| Formula | Space group | System | Functional | Result |
|---|---|---|---|---|
| CsSbF6 | R-3 | (11-20) face, 11.3 Å slab | LDA | computed smallest direct gap 5.212 eV |
| AgSbTeSe | I-4m2 | - | PBEsol | enthalpy of formation -0.06 eV atom⁻¹ |